Relaxed structures from a DFT study of an O vacancy near the interface of amorphous HfO2 on amorphous Al2O3

They can include metastable forms and reference structures, such as a clean host or a free molecule. Learned potentials proposed many of the starting structures, and made any amorphous part.

A periodic cell (Al52Hf40O157, charge +1, net moment 1 μB), relaxed in r2SCAN:
249
Lattice="11 0 0 0 11 0 0 0 23.3476" pbc="T T T"
Al 7.836 5.728 0.024
Al 3.338 7.13 0.05
O 0.792 4.494 0.14
Hf 0.097 6.537 0.258
Hf 4.714 2.262 0.446
Hf 1.228 9.491 0.353
O 2.45 0.157 0.525
O 9.698 3.062 0.489
O 3.788 5.416 0.522
O 7.218 7.285 0.59
Hf 8.183 1.844 0.801
Hf 4.563 9.967 1.003
O 10.127 8.247 1.15
Hf 8.14 8.956 1.082
O 1.79 7.589 1.174
O 4.473 7.786 1.352
O 8.636 10.996 1.458
O 7.5 4.977 1.617
O 1.015 1.929 1.669
O 6.366 9.802 1.812
Hf 5.375 5.774 1.868
O 4.422 1.121 2.017
O 5.072 3.726 1.967
O 10.224 5.639 2.019
Hf 0.095 3.759 2.155
O 0.914 9.87 2.353
O 7.076 1.752 2.621
O 3.461 9.913 2.658
Hf 2.358 0.703 2.757
O 1.661 4.392 3.057
Hf 2.938 7.974 3.084
Hf 10.7 8.333 3.159
O 8.489 9.04 3.167
O 3.932 6.249 3.345
Hf 8.458 5.262 3.362
Hf 7.416 10.886 3.367
O 9.561 3.474 3.534
O 6.609 6.466 3.497
Hf 5.294 2.608 3.682
O 1.216 7.172 3.705
O 3.498 1.787 4.156
O 9.445 6.966 4.184
O 7.102 3.968 4.343
O 1.255 0.871 4.435
O 8.972 0.568 4.502
O 4.512 4.2 4.629
Hf 2.603 5.152 4.622
Hf 7.474 7.941 4.731
O 6.377 9.768 4.733
O 3.235 8.536 4.963
O 10.796 9.166 4.976
Hf 8.393 2.516 5.065
O 6.451 1.575 5.185
Hf 10.773 0.116 5.481
O 1.904 3.508 5.587
Hf 5.71 5.566 5.616
O 7.753 6.052 5.737
O 5.779 7.602 5.878
O 1.309 6.049 6.048
Hf 4.649 9.288 6.04
Hf 2.624 1.629 6.111
O 10.043 5.081 6.123
Hf 10.516 7.182 6.092
O 4.168 0.269 6.159
O 10.301 2.104 6.202
O 8.595 8.613 6.218
O 3.808 5.893 6.434
O 1.417 0.029 6.83
O 8.1 3.178 6.921
O 4.317 2.812 7.024
Hf 0.62 4.118 7.016
Hf 5.665 1.262 7.214
O 0.909 8.216 7.31
O 9.901 10.639 7.405
O 7.738 0.837 7.52
O 6.26 4.999 7.49
Hf 8.406 5.117 7.479
Hf 2.542 6.964 7.641
Hf 7.922 9.851 7.572
O 5.884 10.14 7.714
O 3.701 8.701 7.842
O 1.598 2.422 7.881
O 9.579 6.925 7.859
Hf 9.43 1.816 8.097
O 10.055 3.838 8.435
O 1.548 5.298 8.38
Hf 0.623 9.947 8.353
Hf 4.882 4.028 8.612
O 3.895 0.849 8.809
O 6.006 2.38 8.95
O 4.135 5.887 9.29
O 10.97 0.829 9.397
O 8.378 9.297 9.376
Hf 4.28 9.939 9.425
O 8.318 5.504 9.53
Hf 2.174 1.646 9.665
O 2.1 10.366 9.733
O 3.218 3.458 9.771
O 2.223 7.301 9.896
Hf 9.379 7.37 9.852
O 10.973 8.679 9.887
O 8.865 2.215 10.01
O 5.795 8.473 10.012
Hf 2.215 5.224 10.268
Hf 9.533 4.116 10.524
O 5.803 10.971 10.482
O 0.741 3.884 10.589
O 5.596 3.998 10.82
Hf 4.532 7.151 10.839
Hf 5.425 1.919 10.903
O 10.422 6.101 11.025
Hf 7.224 9.654 11.069
O 3.623 8.955 11.194
Hf 10.114 0.925 11.304
Hf 1.506 8.923 11.305
O 3.623 1.421 11.468
O 8.328 7.903 11.488
O 1.185 1.535 11.642
O 8.174 0.341 11.794
O 3.182 5.956 11.988
O 6.093 6.526 12.045
O 10.919 10.143 12.038
O 8.206 4.49 12.073
Al 6.467 4.785 12.076
O 10.102 2.773 12.159
Al 0.787 3.289 12.254
O 6.246 2.006 12.77
Al 10.652 6.386 12.763
O 1.071 7.508 12.777
Al 2.515 1.282 12.868
Al 7.439 7.369 12.968
O 6.797 9.125 13.001
O 0.5 4.884 13.144
O 2.117 10.359 13.109
Al 7.993 1.323 13.368
O 2.161 3.083 13.399
Al 2.668 6.662 13.547
O 8.998 6.445 13.607
O 9.748 0.7 13.699
Al 0.266 10.596 13.778
O 6.542 4.612 13.864
O 3.559 8.161 13.894
Al 8.325 4.539 13.964
O 3.803 0.881 14.177
Al 5.459 1.556 14.334
O 8.589 2.798 14.299
Al 3.448 9.897 14.261
O 4.293 5.869 14.522
O 6.897 0.476 14.573
O 0.982 1.144 14.606
Al 1.458 4.284 14.631
O 6.705 7.315 14.749
Al 6.798 9.701 14.678
Al 10.223 2.088 14.848
O 1.846 6.059 15.029
Al 4.871 7.522 14.97
Al 5.352 4.652 15.144
O 5.114 9.486 15.239
O 10.823 9.601 15.175
O 5.143 2.906 15.429
O 10.867 3.748 15.372
O 8.235 9.157 15.568
Al 2.397 1.046 15.695
O 8.454 5.189 15.764
Al 8.241 7.264 15.825
O 2.813 10.333 15.862
O 10.028 7.039 16.237
O 9.719 1.182 16.295
Al 9.345 10.386 16.296
Al 10.271 5.167 16.428
Al 0.096 8.436 16.487
Al 2.457 6.353 16.734
O 4.244 7.412 16.669
O 5.888 4.998 16.852
O 5.066 0.72 16.977
O 2.411 2.14 16.984
Al 4.309 10.165 16.962
Al 5.447 2.364 17.144
O 7.242 2.816 17.242
O 1.627 7.897 17.219
Al 7.63 4.622 17.272
O 0.861 5.358 17.3
Al 8.519 1.642 17.49
Al 2.024 3.775 17.479
O 7.404 7.194 17.457
O 7.996 10.966 17.54
O 10.359 9.681 17.603
O 3.268 5.133 17.809
Al 5.641 7.581 17.778
O 9.612 4.412 17.928
O 5.58 9.329 18.001
O 2.99 10.135 18.296
O 4.691 3.13 18.522
Al 4.978 4.927 18.454
Al 2.139 8.662 18.72
Al 6.978 10.169 18.701
O 1.059 3.575 18.965
O 7.605 5.097 19.011
O 9.103 2.058 19.075
Al 0.065 5.115 19.09
O 5.327 6.569 19.154
Al 8.065 6.935 19.221
Al 10.714 10.392 19.189
Al 2.725 0.352 19.523
O 0.927 0.639 19.46
O 9.813 6.794 19.457
O 7.795 8.835 19.506
Al 8.793 3.822 19.571
O 0.691 9.012 19.686
O 1.165 6.267 19.939
O 6.726 0.393 20.042
O 3.096 7.931 19.97
O 2.815 1.984 20.109
Al 1.058 2.313 20.148
Al 4.061 3.192 20.293
O 5.388 4.475 20.361
O 9.503 10.834 20.364
Al 8.267 1.289 20.501
Al 0.046 7.556 20.461
O 10.202 4.259 20.566
O 3.801 10.602 20.713
O 7.81 3.027 20.834
Al 2.734 6.282 20.771
O 7.333 6.954 20.946
Al 5.78 6.098 21.008
O 2.997 4.489 21.074
Al 7.346 8.683 21.216
Al 4.059 8.819 21.211
Al 5.368 0.289 21.294
O 5.088 2.211 21.412
O 5.754 9.347 21.507
Al 6.388 3.509 21.664
O 4.375 6.964 21.732
O 0.537 2.414 21.858
Al 9.584 10.667 22.118
O 0.115 8.068 22.164
O 8.479 1.02 22.287
Al 10.405 3.872 22.346
O 6.458 5.123 22.448
O 1.989 6.329 22.416
O 8.475 9.316 22.418
O 9.491 5.548 22.742
O 3.178 8.94 22.824
Al 2.544 4.535 22.867
O 0.13 10.962 22.864
O 5.263 0.369 23.067
O 2.855 2.773 23.207
Al 1.371 1.546 23.277
O 6.63 2.739 23.308

A periodic cell (Al52Hf40O157), relaxed in r2SCAN:
249
Lattice="11 0 0 0 11 0 0 0 23.3476" pbc="T T T"
O 6.587 2.796 0.004
Al 3.265 7.165 0.035
O 0.748 4.525 0.141
Al 7.843 5.734 0.104
Hf 0.051 6.568 0.227
Hf 1.14 9.521 0.356
O 2.381 0.187 0.536
Hf 4.66 2.32 0.453
O 9.674 3.082 0.505
O 3.737 5.445 0.489
O 7.224 7.274 0.722
Hf 8.145 1.882 0.817
Hf 4.528 9.987 0.987
O 10.107 8.299 1.128
Hf 8.111 8.995 1.065
O 1.734 7.598 1.173
O 4.436 7.814 1.307
O 8.613 0.028 1.474
O 0.985 1.962 1.695
O 7.508 4.931 1.661
Hf 5.367 5.804 1.822
O 6.339 9.84 1.788
O 4.379 1.158 2.018
O 5.04 3.766 1.98
O 10.19 5.679 2.011
Hf 0.075 3.798 2.154
O 0.882 9.876 2.372
O 7.042 1.763 2.619
O 3.439 9.923 2.654
Hf 2.346 0.722 2.757
O 1.636 4.414 3.071
Hf 2.902 7.977 3.066
Hf 10.672 8.323 3.147
O 8.474 9.038 3.156
O 3.899 6.251 3.28
Hf 8.437 5.251 3.408
Hf 7.405 10.9 3.377
O 6.586 6.434 3.515
O 9.563 3.48 3.557
Hf 5.295 2.623 3.673
O 1.187 7.176 3.713
O 3.487 1.832 4.143
O 9.441 6.96 4.195
O 7.1 3.935 4.39
O 8.995 0.551 4.491
O 1.28 0.843 4.462
O 4.531 4.229 4.614
Hf 2.632 5.144 4.615
Hf 7.48 7.924 4.721
O 6.356 9.717 4.678
O 3.235 8.466 4.954
O 10.791 9.136 4.985
O 6.495 1.515 5.145
Hf 8.425 2.489 5.085
Hf 10.792 0.082 5.498
O 1.939 3.495 5.579
Hf 5.753 5.536 5.642
O 7.794 6.013 5.733
O 5.8 7.563 5.879
O 4.211 0.227 6.017
Hf 4.663 9.25 5.996
Hf 2.666 1.599 6.102
O 10.08 5.056 6.145
O 1.35 6.033 6.057
Hf 10.556 7.164 6.091
O 10.313 2.055 6.215
O 8.586 8.598 6.218
O 3.846 5.84 6.48
O 1.444 10.989 6.838
O 8.146 3.152 6.948
O 4.393 2.788 6.967
Hf 0.667 4.103 7.019
Hf 5.686 1.192 7.15
O 0.941 8.185 7.322
O 9.934 10.592 7.428
O 7.769 0.788 7.522
O 6.333 5.01 7.531
Hf 8.465 5.089 7.512
Hf 7.958 9.795 7.61
O 5.917 10.072 7.635
Hf 2.582 6.933 7.665
O 1.629 2.404 7.827
O 3.732 8.67 7.825
O 9.615 6.911 7.867
Hf 9.463 1.77 8.119
O 1.519 5.304 8.416
Hf 0.675 9.911 8.371
O 10.139 3.762 8.467
O 3.884 0.735 8.551
Hf 4.935 4 8.597
O 6.062 2.326 8.867
O 4.184 5.86 9.297
O 0.023 0.791 9.393
O 8.45 9.163 9.384
Hf 4.327 9.906 9.383
Hf 2.27 1.622 9.571
O 8.469 5.428 9.575
O 3.249 3.471 9.655
O 2.166 10.32 9.73
O 2.292 7.283 9.908
Hf 9.489 7.273 9.894
O 0.044 8.633 9.933
O 5.842 8.415 9.992
O 8.93 2.159 10.065
Hf 2.26 5.185 10.28
O 5.972 10.901 10.286
Hf 9.705 4.01 10.591
O 0.927 3.735 10.704
Hf 5.745 1.835 10.809
O 5.708 3.93 10.75
Hf 4.586 7.111 10.851
O 3.854 1.375 11.095
O 10.601 5.967 11.053
Hf 7.293 9.549 11.058
O 3.683 8.947 11.2
Hf 10.235 0.836 11.333
Hf 1.563 8.861 11.34
O 8.439 7.818 11.524
O 1.423 1.38 11.557
O 8.259 0.243 11.739
Al 6.596 4.691 12.035
O 3.26 5.912 11.978
O 6.197 6.437 11.998
O 8.332 4.37 12.073
O 0.016 10.113 12.106
O 10.343 2.656 12.234
Al 1.104 3.029 12.391
Al 2.92 0.932 12.546
O 6.497 2.049 12.669
Al 10.825 6.183 12.802
O 1.15 7.398 12.759
Al 7.51 7.278 12.98
O 6.844 9.042 12.982
O 0.887 4.69 13.207
O 2.146 10.371 13.223
Al 8.091 1.256 13.327
O 4.448 0.349 13.405
O 2.565 2.412 13.538
O 9.145 6.256 13.599
Al 2.738 6.596 13.571
O 9.754 0.652 13.704
O 6.6 4.575 13.841
O 3.601 8.159 13.907
Al 0.319 10.666 13.895
Al 8.417 4.506 14.042
Al 5.604 1.463 14.1
Al 3.636 9.948 14.235
O 8.551 2.745 14.277
O 6.988 0.421 14.525
O 4.272 5.811 14.46
Al 6.782 9.661 14.648
O 6.706 7.272 14.721
O 0.75 1.282 14.867
Al 10.124 2.113 14.904
Al 1.227 4.471 15.001
Al 5.299 4.522 15.015
Al 4.864 7.469 15
O 1.809 6.205 15.078
O 5.074 2.714 15.245
O 10.81 9.621 15.211
Al 2.398 1.733 15.344
O 10.48 4.038 15.276
O 5.149 9.433 15.344
O 3.153 0.011 15.624
O 8.18 9.161 15.604
O 8.276 5.277 15.89
Al 8.079 7.324 15.955
O 9.524 1.25 16.333
O 9.851 7.136 16.351
Al 9.198 10.454 16.362
Al 10.063 5.31 16.54
Al 10.968 8.503 16.54
O 4.116 7.353 16.646
O 5.651 4.953 16.748
Al 2.362 6.477 16.776
O 3.095 2.286 16.917
Al 4.193 10.415 16.996
Al 5.033 2.354 17.138
O 7.01 2.849 17.148
Al 7.337 4.599 17.242
O 0.758 5.492 17.247
O 1.533 8.02 17.239
Al 2.125 3.742 17.332
O 5.279 0.684 17.537
Al 8.254 1.681 17.466
O 7.137 7.289 17.482
O 7.849 10.98 17.543
O 10.253 9.767 17.635
O 3.141 5.192 17.791
Al 5.403 7.666 17.842
O 9.662 4.494 18.058
O 5.222 9.355 18.094
O 2.759 10.306 18.182
Al 4.824 5 18.389
O 4.682 3.258 18.636
Al 6.586 10.409 18.612
Al 2.022 8.803 18.726
O 1.128 3.518 18.796
O 7.498 5.146 18.936
O 8.853 2.154 19.037
Al 0.159 5.021 18.999
O 5.148 6.564 19.169
Al 7.86 7.089 19.207
Al 10.614 10.5 19.199
O 7.444 9.005 19.44
Al 2.623 0.449 19.515
O 0.828 0.759 19.465
O 9.564 7.07 19.532
Al 8.752 3.927 19.562
O 0.597 9.124 19.719
O 1.023 6.327 19.897
O 2.981 8.018 19.947
O 6.599 0.504 20.114
O 2.765 2.053 20.153
Al 1.002 2.426 20.163
Al 4.024 3.27 20.349
Al 10.905 7.638 20.437
O 9.403 10.943 20.365
Al 8.149 1.387 20.517
O 10.296 4.19 20.52
O 5.342 4.532 20.535
Al 2.613 6.355 20.736
O 3.708 10.651 20.665
O 7.844 3.183 20.948
O 7.164 7.074 20.93
O 2.876 4.554 21.031
Al 5.678 6.158 21.09
Al 7.192 8.822 21.159
Al 3.945 8.886 21.212
Al 5.251 0.373 21.322
O 5.027 2.282 21.482
O 5.611 9.423 21.618
Al 6.36 3.604 21.737
O 4.253 7.034 21.72
O 0.505 2.43 21.889
Al 9.491 10.723 22.108
O 0.053 8.098 22.157
O 8.383 1.069 22.307
Al 10.364 3.876 22.344
O 1.905 6.367 22.398
O 8.373 9.361 22.388
O 6.402 5.231 22.576
O 9.447 5.545 22.708
Al 2.484 4.577 22.847
O 3.067 8.984 22.822
O 0.038 10.983 22.874
O 5.17 0.435 23.088
O 2.801 2.821 23.208
Al 1.33 1.581 23.297

A periodic cell (Al52Hf40O157, charge +2), relaxed in HSE06:
249
Lattice="11 0 0 0 11 0 0 0 23.3476" pbc="T T T"
Al 7.742 5.753 0.05
Al 3.241 7.164 0.053
O 0.722 4.542 0.184
Hf 0.005 6.558 0.324
Hf 1.152 9.517 0.332
Hf 4.623 2.235 0.422
O 2.37 0.181 0.518
O 3.713 5.455 0.504
O 9.61 3.081 0.557
O 7.084 7.297 0.6
Hf 8.105 1.836 0.826
Hf 4.463 9.978 1.033
Hf 8.016 8.963 1.107
O 1.706 7.623 1.166
O 9.972 8.203 1.189
O 4.367 7.804 1.362
O 8.541 10.984 1.463
O 7.4 4.991 1.631
O 0.942 1.949 1.692
O 6.259 9.824 1.847
O 4.971 3.7 1.934
Hf 5.278 5.76 1.864
O 4.351 1.071 1.988
O 10.12 5.599 2.036
Hf 0.015 3.762 2.191
O 0.768 9.931 2.301
O 6.986 1.744 2.601
Hf 2.26 0.689 2.745
O 3.321 9.884 2.679
O 1.582 4.425 3.072
Hf 2.825 7.941 3.106
Hf 10.563 8.459 3.175
O 8.372 9.06 3.192
O 3.824 6.214 3.33
Hf 8.393 5.261 3.369
Hf 7.293 10.893 3.421
O 6.522 6.435 3.513
Hf 5.231 2.575 3.643
O 9.486 3.474 3.568
O 1.046 7.276 3.682
O 3.415 1.772 4.1
O 9.368 6.984 4.161
O 7.01 3.932 4.334
O 1.171 0.83 4.425
O 8.905 0.56 4.481
O 4.478 4.181 4.579
Hf 2.586 5.041 4.629
Hf 7.419 7.91 4.734
O 6.302 9.705 4.77
O 3.18 8.374 5.011
O 10.685 9.181 5.029
O 6.397 1.482 5.098
Hf 8.322 2.493 5.056
Hf 10.676 0.129 5.51
O 1.802 3.423 5.543
Hf 5.737 5.502 5.553
O 7.754 5.972 5.677
O 5.714 7.501 5.873
Hf 2.554 1.543 6.035
O 1.357 6.049 6.015
Hf 4.592 9.2 6.044
O 4.096 0.166 6.076
O 10.061 5.066 6.139
Hf 10.53 7.153 6.054
O 10.216 2.07 6.241
O 8.509 8.548 6.237
O 3.825 5.563 6.623
O 4.201 2.7 6.806
O 1.345 10.986 6.801
O 8.06 3.173 6.889
Hf 0.575 4.008 7.013
Hf 5.54 1.183 7.192
O 0.864 8.195 7.333
O 9.817 10.614 7.412
O 7.601 0.801 7.496
O 6.269 4.988 7.464
Hf 8.399 5.094 7.477
Hf 7.869 9.807 7.559
Hf 2.481 6.907 7.655
O 5.815 10.043 7.697
O 9.584 6.89 7.825
O 1.625 2.337 7.866
O 3.679 8.606 7.866
Hf 9.254 1.797 8.143
Hf 4.592 4.148 8.22
O 1.553 5.17 8.336
Hf 0.596 9.958 8.343
O 10.054 3.746 8.434
O 3.902 0.713 8.696
O 5.772 2.533 8.758
O 4.042 5.948 9.259
O 8.343 9.182 9.324
O 10.821 0.79 9.403
Hf 4.348 9.831 9.424
O 8.364 5.495 9.532
Hf 2.352 1.665 9.631
O 3.209 3.531 9.663
O 8.347 2.448 9.825
O 1.888 7.191 9.76
Hf 9.42 7.312 9.827
O 2.107 10.281 9.766
O 5.86 8.415 10.045
O 10.877 8.842 9.956
Hf 2.131 5.197 10.269
O 5.913 10.976 10.419
Hf 9.499 3.983 10.472
O 0.736 3.782 10.642
Hf 5.757 2.072 10.724
Hf 4.777 6.935 10.848
O 5.643 4.08 10.947
O 10.567 6.099 10.972
Hf 7.302 9.63 11.046
O 3.635 8.671 11.081
Hf 1.56 8.638 11.185
O 3.862 1.63 11.295
Hf 10.479 0.413 11.356
O 8.447 7.883 11.484
O 1.385 1.406 11.592
O 8.507 0.162 11.736
O 10.005 2.402 11.878
O 3.26 5.942 11.924
O 8.421 4.507 12.123
O 6.303 6.452 12.097
Al 0.687 3.01 12.219
Al 6.672 4.7 12.156
O 0.257 9.856 12.316
O 6.762 2.15 12.572
Al 10.738 6.287 12.719
Al 2.909 1.278 12.773
O 1.235 7.292 12.823
Al 7.616 7.341 12.983
O 6.936 9.082 12.983
Al 8.507 1.515 13.122
O 0.309 4.644 13.143
O 2.316 10.649 13.38
O 2.063 2.874 13.471
O 9.163 6.44 13.637
Al 2.899 6.636 13.555
O 4.486 0.689 13.675
O 10.214 0.76 13.668
O 6.784 4.539 13.931
O 3.718 8.236 13.937
Al 8.574 4.557 13.999
Al 0.589 10.593 14.028
Al 5.907 1.632 14.079
Al 3.776 10.066 14.218
O 9.019 2.854 14.282
O 7.325 0.571 14.407
O 4.514 5.882 14.384
Al 1.396 4.208 14.481
Al 7.097 9.829 14.551
O 6.884 7.223 14.737
Al 5.082 7.531 14.915
O 2.124 5.759 15.001
Al 10.476 1.992 15.08
Al 5.51 4.634 15.094
O 5.472 9.502 15.213
O 0.996 0.934 15.319
O 5.292 2.843 15.301
O 10.929 9.521 15.262
O 0.145 3.668 15.602
O 8.365 9.139 15.569
O 8.631 5.154 15.801
Al 8.345 7.255 15.848
O 3.322 10.546 15.878
O 10.113 7.006 16.335
O 9.646 1.133 16.361
Al 9.405 10.349 16.385
Al 10.403 5.144 16.525
Al 2.204 0.741 16.556
O 4.363 7.339 16.577
Al 0.142 8.403 16.565
Al 2.594 6.369 16.748
Al 4.84 10.294 16.721
O 5.942 4.932 16.827
O 2.483 2.354 17.096
Al 5.546 2.464 17.09
O 5.486 0.772 17.204
O 7.338 2.87 17.214
O 1.738 7.936 17.193
Al 7.71 4.656 17.263
O 1.026 5.375 17.285
Al 8.453 1.579 17.539
O 7.442 7.16 17.451
O 8.05 10.872 17.63
O 10.427 9.669 17.683
Al 2.043 3.885 17.755
O 3.365 5.144 17.841
Al 5.674 7.569 17.76
O 9.685 4.5 18.035
O 5.54 9.315 18.02
O 2.431 10.54 18.141
O 4.762 3.135 18.527
Al 5.09 4.914 18.487
Al 2.09 8.841 18.674
Al 6.931 10.184 18.758
O 7.583 5.079 19.009
O 9.046 2.054 19.11
O 0.994 3.715 19.129
O 5.384 6.58 19.146
Al 10.943 5.206 19.267
Al 8.014 6.929 19.272
Al 10.654 10.441 19.275
O 7.697 8.797 19.524
Al 2.528 0.462 19.63
O 0.742 0.78 19.647
Al 8.741 3.8 19.608
O 9.77 6.825 19.567
O 0.688 9.09 19.761
O 3.085 8.025 19.852
O 1.119 6.353 19.964
O 6.675 0.398 20.078
O 2.714 2.088 20.145
Al 0.95 2.441 20.285
Al 4.032 3.23 20.288
O 5.359 4.498 20.373
O 9.386 10.791 20.404
Al 8.202 1.288 20.54
Al 0.025 7.639 20.526
O 3.719 10.616 20.595
O 10.107 4.263 20.657
Al 2.697 6.335 20.765
O 7.736 3.024 20.851
Al 5.723 6.111 21.044
O 7.285 6.943 21.003
O 2.966 4.542 21.07
Al 7.261 8.68 21.236
Al 3.983 8.844 21.173
Al 5.282 0.293 21.263
O 5.013 2.224 21.41
O 5.666 9.361 21.445
Al 6.327 3.508 21.692
O 4.283 6.995 21.675
O 0.444 2.481 21.967
O 0.049 8.128 22.225
Al 9.491 10.662 22.163
O 8.427 1.039 22.311
Al 10.306 3.913 22.444
O 1.911 6.361 22.404
O 8.362 9.325 22.449
O 6.367 5.12 22.48
O 9.403 5.576 22.79
O 3.106 8.965 22.79
Al 2.47 4.573 22.862
O 0.05 10.985 22.862
O 5.129 0.336 23.025
O 2.777 2.806 23.206
Al 1.291 1.58 23.317
O 6.546 2.707 23.311

A periodic cell (Al52Hf40O157, charge +2), relaxed in HSE06:
249
Lattice="11 0 0 0 11 0 0 0 23.3476" pbc="T T T"
Al 7.768 5.727 0.024
Al 3.254 7.172 0.059
O 0.752 4.532 0.191
Hf 0.016 6.549 0.298
Hf 1.143 9.512 0.348
O 2.383 0.169 0.531
Hf 4.674 2.245 0.455
O 3.735 5.464 0.513
O 9.661 3.049 0.563
O 7.125 7.279 0.581
Hf 8.138 1.828 0.839
Hf 4.471 9.983 1.043
Hf 8.03 8.954 1.113
O 1.709 7.612 1.169
O 9.998 8.208 1.179
O 4.384 7.812 1.36
O 8.56 10.976 1.465
O 7.421 4.979 1.612
O 0.993 1.962 1.699
O 6.273 9.817 1.848
O 4.998 3.707 1.949
Hf 5.301 5.768 1.871
O 4.368 1.072 2.003
O 10.121 5.595 2.006
Hf 0.037 3.764 2.196
O 0.784 9.921 2.318
O 6.994 1.737 2.597
O 3.339 9.884 2.692
Hf 2.282 0.689 2.766
O 1.596 4.439 3.078
Hf 2.836 7.941 3.114
Hf 10.576 8.439 3.177
O 8.384 9.051 3.194
O 3.842 6.219 3.332
Hf 8.4 5.256 3.359
Hf 7.303 10.887 3.428
O 6.543 6.435 3.501
O 9.5 3.472 3.559
Hf 5.249 2.578 3.665
O 1.062 7.263 3.694
O 3.433 1.774 4.117
O 9.378 6.971 4.157
O 7.026 3.929 4.333
O 1.187 0.829 4.436
O 8.918 0.552 4.478
O 4.492 4.187 4.591
Hf 2.6 5.048 4.64
Hf 7.429 7.903 4.74
O 6.316 9.703 4.782
O 3.191 8.38 5.013
O 10.699 9.171 5.027
O 6.411 1.479 5.097
Hf 8.342 2.487 5.054
Hf 10.691 0.119 5.515
O 1.818 3.427 5.544
Hf 5.745 5.498 5.583
O 7.758 5.974 5.686
O 5.719 7.499 5.872
O 1.371 6.042 6.032
O 4.103 0.167 6.092
Hf 2.564 1.55 6.056
O 10.071 5.069 6.131
Hf 10.543 7.151 6.062
Hf 4.598 9.201 6.059
O 10.226 2.065 6.222
O 8.525 8.546 6.237
O 3.838 5.563 6.647
O 4.216 2.705 6.827
O 1.353 10.984 6.811
O 8.072 3.169 6.883
Hf 0.589 4.021 7.013
Hf 5.551 1.182 7.205
O 0.877 8.187 7.341
O 9.829 10.612 7.422
O 7.616 0.797 7.483
O 6.284 4.983 7.483
Hf 8.415 5.089 7.48
Hf 7.875 9.806 7.556
Hf 2.493 6.898 7.681
O 5.82 10.049 7.71
O 9.594 6.887 7.828
O 1.619 2.344 7.863
O 3.679 8.609 7.876
Hf 9.277 1.792 8.131
Hf 4.615 4.14 8.264
O 10.064 3.751 8.42
O 1.541 5.176 8.357
Hf 0.607 9.946 8.354
O 3.889 0.731 8.726
O 5.792 2.514 8.771
O 4.028 5.945 9.276
O 8.335 9.173 9.322
O 10.861 0.797 9.408
Hf 4.327 9.84 9.442
O 8.372 5.486 9.528
Hf 2.299 1.664 9.649
O 3.201 3.517 9.671
O 8.392 2.422 9.806
O 1.896 7.193 9.788
Hf 9.42 7.3 9.833
O 2.104 10.277 9.776
O 10.873 8.833 9.96
O 5.834 8.416 10.053
Hf 2.117 5.186 10.29
O 5.886 10.97 10.441
Hf 9.502 3.965 10.468
O 0.747 3.736 10.639
Hf 5.67 2.051 10.735
O 5.611 4.078 10.9
Hf 4.739 6.948 10.871
O 10.581 6.075 10.966
Hf 7.287 9.619 11.04
O 3.617 8.692 11.111
Hf 1.543 8.635 11.215
O 3.801 1.619 11.329
Hf 10.452 0.415 11.359
O 8.436 7.871 11.479
O 1.351 1.382 11.623
O 8.476 0.167 11.73
O 9.991 2.402 11.886
O 3.234 5.932 11.948
O 8.385 4.47 12.093
Al 6.642 4.686 12.118
O 6.282 6.444 12.08
Al 0.675 2.998 12.239
O 0.212 9.85 12.321
O 6.699 2.151 12.549
Al 10.73 6.259 12.72
Al 2.858 1.253 12.813
O 1.21 7.286 12.846
Al 7.598 7.322 12.978
O 6.928 9.071 12.974
Al 8.469 1.518 13.113
O 0.335 4.629 13.136
O 2.269 10.62 13.409
O 2.031 2.837 13.511
O 9.139 6.384 13.594
Al 2.87 6.613 13.595
O 4.434 0.671 13.707
O 10.174 0.763 13.669
O 6.737 4.543 13.895
O 3.698 8.213 13.938
Al 8.523 4.557 13.985
Al 0.529 10.582 14.038
Al 5.858 1.631 14.062
Al 3.74 10.026 14.227
O 8.97 2.856 14.27
O 7.283 0.587 14.38
O 4.468 5.877 14.406
Al 1.371 4.174 14.524
Al 7.058 9.851 14.527
O 6.852 7.214 14.728
O 2.065 5.736 15.047
Al 5.047 7.524 14.95
Al 10.428 2.003 15.088
Al 5.488 4.645 15.085
O 5.452 9.51 15.203
O 0.933 0.906 15.348
O 5.269 2.856 15.275
O 10.855 9.522 15.272
O 0.08 3.687 15.603
O 8.29 9.178 15.584
O 8.549 5.128 15.799
Al 8.244 7.325 15.885
O 3.274 10.412 15.901
O 9.571 1.149 16.349
O 9.976 7.061 16.281
Al 9.366 10.362 16.389
Al 2.175 0.626 16.531
Al 10.302 5.163 16.482
O 4.391 7.373 16.607
Al 0.076 8.395 16.575
Al 4.82 10.267 16.723
O 5.9 4.923 16.839
Al 2.353 6.29 16.817
O 2.7 2.198 16.928
Al 5.452 2.453 17.047
O 5.42 0.771 17.193
O 1.71 7.993 17.177
O 7.236 2.854 17.274
Al 7.673 4.626 17.283
O 0.763 5.654 17.346
Al 8.393 1.584 17.543
O 7.387 7.199 17.487
O 8.007 10.881 17.641
O 10.393 9.696 17.693
Al 5.639 7.614 17.804
O 3.264 5.141 17.861
O 9.638 4.438 17.997
Al 2.636 3.412 18.107
O 5.511 9.353 18.077
O 2.357 10.571 18.173
O 4.564 3.196 18.465
Al 5.017 4.98 18.45
Al 2.052 8.864 18.672
Al 6.921 10.197 18.791
O 1.081 3.69 18.887
O 7.604 5.1 19.024
Al 0.11 5.222 18.997
O 9.037 2.047 19.097
O 5.326 6.591 19.169
Al 8.028 6.936 19.269
Al 10.646 10.471 19.282
O 9.776 6.788 19.54
O 7.705 8.814 19.542
Al 2.47 0.532 19.642
Al 8.814 3.821 19.577
O 0.697 0.858 19.678
O 0.651 9.096 19.77
O 2.713 2.237 19.887
O 3.06 8.072 19.863
O 1.14 6.336 19.965
O 6.67 0.439 20.092
Al 0.725 2.603 20.216
O 5.389 4.471 20.331
Al 4.041 3.27 20.411
O 9.374 10.806 20.411
Al 8.217 1.308 20.546
Al 0.012 7.605 20.501
O 10.324 4.04 20.571
O 3.662 10.706 20.638
Al 2.7 6.367 20.777
O 7.821 3.073 20.871
Al 5.718 6.107 21.024
O 7.273 6.95 20.996
O 2.982 4.564 21.096
Al 7.243 8.684 21.241
Al 3.951 8.885 21.175
Al 5.278 0.302 21.272
O 5.029 2.231 21.428
O 5.641 9.388 21.402
Al 6.383 3.509 21.691
O 4.283 7.005 21.669
O 0.535 2.451 21.983
O 0.029 8.084 22.206
Al 9.483 10.659 22.165
O 8.435 1.049 22.318
Al 10.364 3.861 22.445
O 1.923 6.363 22.417
O 6.368 5.119 22.461
O 8.339 9.335 22.453
O 9.428 5.501 22.718
O 3.106 8.97 22.798
Al 2.491 4.582 22.889
O 0.042 10.953 22.87
O 5.152 0.341 23.036
O 2.84 2.811 23.201
Al 1.354 1.583 23.329
O 6.587 2.712 23.307
